| crystal | space group | theory | energy separation between the two highest valence bands [eV] |
|---|---|---|---|
| Tl2Pd2O7 | #227 | DFT (r2SCAN) | 0.00 |
| elpasolite Cs2NaHoCl6 | - | r2SCAN+rVV10 | 0.00 |
| Rb2CuAuBr2Cl4 | I4/mmm | r2SCAN+rVV10 | 0.92 |
| C14H15BrN2O | P-1 | r2SCAN+rVV10 | 0.00 |
| Rb8As2Se | #71 | r2SCAN+rVV10 | 0.01 |
| CsRbHfO3 | C2/c | DFT (r2SCAN) | 0.06 |
| CsPaS3 | #221 | r2SCAN+rVV10 | 0.00 |
| Li3Sr2PaSe6 | C2/m | r2SCAN+rVV10 | 0.18 |